crystal  space group  case  theory  remark  segregation energy in a hexagonally stacked layer 0.0 Å from the fault centre [eV]  E_site at d = 2.4 Å from the fault center (cubic layer) [eV]
Ag  Fm-3m  Ca on Ag's site at the coherent twin boundary on (111), relative to its site in the bulk  PBEsol on rescaled r²SCAN geometries (VASP)  not checked against measurements  -0.019  -0.016